DFT results

Formula & Symmetry & System & Functional & Formation energy [eV per atom] \\
\hline
Cu3WSe5 & P3 & - & r2SCAN+rVV10 & -0.32 \\
Ca3CuFe2O7 & Pmc21 & - & r2SCAN+U & -2.28 \\
GaP3Y2 & Pnma & - & r2SCAN+rVV10 & -1.22 \\
AsAu & Imma & without spin polarization & r2SCAN+rVV10 & 0.05 \\